Q: What does ωB97M-V/SMD//B3LYP-D4 give for the third intermediate in the aqueous cleavage of the Ti-N bond of Ti(OOH)(OH)2-NHTi(OH)3 (a cluster model of titanium nitride in peroxide) by HO2⁻ (keeping its O-O bond) (3 further explicit waters, etchant at 1 mol/L, a path on which the metal first binds the new group; at this point: with the bond whole and a new group other than water on the metal)?
A: The Ti-N Wiberg bond order (bond to the leaving group) is 0.56.

Task: estimate the ωB97M-V/SMD//B3LYP-D4 result for the intermediate in the aqueous cleavage of the Ti-N bond of TiF3-NH2 (a cluster model of the oxidised surface of a nitride of Ti) by HO2⁻ (keeping its O-O bond) (3 further explicit waters, etchant at 1 mol/L, a path on which the metal first binds the new group; at this point: with the bond whole and a new group other than water on the metal).
Answer: Ti-N Wiberg bond order (bond to the leaving group) 0.34, intrinsic atomic orbital charge on the central Ti 1.44 e and intrinsic atomic orbital charge on the leaving N -0.79 e